formula	space group	case	method	atomic volume [Å³/atom]
Hf2GeO6	C2/c	-	r²SCAN	10.5
Ra2BiO3I	P4/nmm	-	r2SCAN+rVV10	24.7
LiPbIrF6	P312	-	r²SCAN	14.3
NaSbSe2	R-3m	-	r2SCAN+rVV10	25.4
LiAl$_2$SbO$_6$	Pmn2$_1$	-	r²SCAN	9.7
Ta$_3$C$_2$S$_2$	P$\bar{6}$m2	no spin	PBE	16.5
MgIr$_3$Pt$_2$Zn$_4$ intermetallic	P4/mmm	-	r²SCAN	14.0
Si$_3$H$_3$OBr$_7$·H$_2$O	P1	no spin	r2SCAN+D4	23.8